aqueous cleavage of the Si-O bond of SiF3-OSi(CH3)3 (a cluster model of a silylated oxide or low-k film) by H3PO4, 3 further explicit waters, etchant at 1 mol/L, associative path
functional: ωB97M-V/C-PCM//B3LYP-D4
remark: this method missed its lab check
Gibbs free energy of the reactant complex relative to the separated reactants at 25 °C: 42.9 kJ mol⁻¹
first transition-state free energy referenced to the reactants at infinite separation (silicon–oxygen bond formation, 25 °C): 42.7 kJ mol⁻¹
Gibbs free energy of the first intermediate (adduct) relative to the separated reactants at 25 °C: 28.2 kJ mol⁻¹
ΔG_TS2 relative to the free reactants (Si-O bond forming, T = 25 °C): 38.2 kJ mol⁻¹
ΔG of the second intermediate vs. separated reactants (adduct, 25 °C): 28.9 kJ mol⁻¹
Gibbs energy ΔG at 25 °C of the third intermediate (an adduct) referenced to infinitely separated reactants: 28.6 kJ mol⁻¹

hydrolytic Sn–N bond scission by H2O in aqueous solution (oxidised tin nitride surface modelled as a Sn(OH)3-NHSn(OH)3 cluster), 3 further explicit waters, in pure water, hydrolysis
functional: PBE0-D3(BJ)/SMD//B3LYP-D4
remark: this method missed its lab check; includes the metal's uptake of water; the metal may hold too few waters; forms with a further bridge, which can be much lower, were left out
Gibbs free energy of the reactant complex relative to the separated reactants at 25 °C: -80.2 kJ mol⁻¹
ΔG‡ (Sn–N cleavage, 25 °C, vs. separated reactants): -28.7 kJ mol⁻¹
ΔG of the product complex vs. separated reactants (25 °C): -82.9 kJ mol⁻¹

the aqueous cleavage of the Zn-O bond of Zn(OH)(H2O)2-OIn(OH)2(H2O) (a cluster model of an oxide of In, Ga, Zn or Sn, such as IGZO or ITO) by HCl, 3 further explicit waters, etchant at 1 mol/L, its parts already together, a path on which the metal first binds the new group
functional: ωB97M-V/C-PCM//B3LYP-D4
remark: this method missed its lab check; includes the metal's uptake of water; the metal may hold too few waters; forms with a further bridge, which can be much lower, were left out
Gibbs free energy of the reactant complex relative to the separated reactants at 25 °C: -61.8 kJ mol⁻¹
first transition-state free energy referenced to the reactants at infinite separation (zinc–chlorine bond formation, 25 °C): -60.7 kJ mol⁻¹
ΔG(separated reactants → intermediate) at 25 °C, with the bond still intact and a new ligand other than water on the metal: -90.3 kJ mol⁻¹
free energy of the second transition state (Zn–O bond breaking) relative to the isolated reactants at 25 °C: -67.5 kJ mol⁻¹
ΔG of the product complex vs. separated reactants (25 °C): -82.6 kJ mol⁻¹

aqueous-phase Si–O bond-breaking reaction between H3PO4 and Si(OH)2F-OH, 3 further explicit waters, etchant at 1 mol/L, associative path
functional: ωB97M-V/C-PCM//B3LYP-D4
remark: this method missed its lab check
Gibbs free energy of the reactant complex relative to the separated reactants at 25 °C: 10.1 kJ mol⁻¹
first transition-state free energy referenced to the reactants at infinite separation (silicon–oxygen bond formation, 25 °C): 31.3 kJ mol⁻¹
Gibbs free energy of the first intermediate (adduct) relative to the separated reactants at 25 °C: 24.7 kJ mol⁻¹
ΔG of the second intermediate vs. separated reactants (adduct, 25 °C): 33.8 kJ mol⁻¹
free energy of the third transition state (Si-O bond breaking) with respect to the isolated reactants at 25 °C: 38.8 kJ mol⁻¹
ΔG of the product complex vs. separated reactants (25 °C): 10.2 kJ mol⁻¹

reaction in water in which H2O2 oxidizes the Si–H bond of Si(SiH3)2F–H (a molecular model of silicon), 3 further explicit waters, etchant at 1 mol/L, multistep oxidation
functional: r2SCAN-D4/SMD//B3LYP-D4
remark: this method missed its lab check
Gibbs free energy of the reactant complex relative to the separated reactants at 25 °C: 22.0 kJ mol⁻¹
Gibbs energy of the addition intermediate at 25 °C measured from the isolated reactants: 31.8 kJ mol⁻¹
relative Gibbs energy of TS2 at 25 °C (forming H–O, breaking Si–H and O–O, separated reactants = 0): 62.1 kJ mol⁻¹
ΔG of the product complex vs. separated reactants (25 °C): -419.5 kJ mol⁻¹

aqueous reaction of H3PO4 with Ti(OH)3-NHTi(OH)3 (a model cluster for the oxidised surface of titanium nitride) that breaks the Ti–N bond, 3 further explicit waters, etchant at 1 mol/L, a path on which the metal first binds the new group
functional: PBE0-D3(BJ)/SMD//B3LYP-D4
remark: this method missed its lab check; includes the metal's uptake of water; the metal may hold too few waters; forms with a further bridge, which can be much lower, were left out
Gibbs free energy of the reactant complex relative to the separated reactants at 25 °C: -27.0 kJ mol⁻¹
first transition-state free energy referenced to the reactants at infinite separation (titanium–oxygen bond formation, 25 °C): -10.6 kJ mol⁻¹
ΔG(separated reactants → intermediate) at 25 °C, with the bond still intact and a new ligand other than water on the metal: -59.2 kJ mol⁻¹
free energy of the second transition state (Ti–N bond breaking) relative to the isolated reactants at 25 °C: -33.7 kJ mol⁻¹
ΔG of the product complex vs. separated reactants (25 °C): -90.5 kJ mol⁻¹

aqueous oxidation of the Si-Si bond of SiH3-SiH3 (a cluster model of silicon) by H2O2 with HF, 3 further explicit waters, etchant at 1 mol/L, its parts already together, one-step oxidation
functional: r2SCAN-D4/SMD//B3LYP-D4
remark: this method missed its lab check
Gibbs free energy of the reactant complex relative to the separated reactants at 25 °C: 27.9 kJ mol⁻¹
Gibbs energy of the transition state relative to the separated reactants (2 Si-O bonds form, Si-Si breaks, O-O breaks and 4 H transfers, 25 °C): 85.9 kJ/mol
ΔG of the product complex vs. separated reactants (25 °C): -468.8 kJ mol⁻¹

aqueous-phase Si–N bond breaking by H3PO4 in silicon nitride modeled by the SiH(OH)2-NHSiH3 cluster, 3 further explicit waters, etchant at 1 mol/L, associative path
functional: ωB97M-V/C-PCM//B3LYP-D4
remark: this method missed its lab check
Gibbs free energy of the reactant complex relative to the separated reactants at 25 °C: 28.0 kJ mol⁻¹
relative Gibbs energy of TS1 (Si-O bond forming and H transfer, 25 °C, separated reactants taken as zero): 49.8 kJ mol⁻¹
Gibbs energy of the addition intermediate at 25 °C measured from the isolated reactants: -0.6 kJ mol⁻¹
free energy of the second transition state (Si–N bond breaking) relative to the isolated reactants at 25 °C: 4.0 kJ mol⁻¹
ΔG of the product complex vs. separated reactants (25 °C): -38.8 kJ mol⁻¹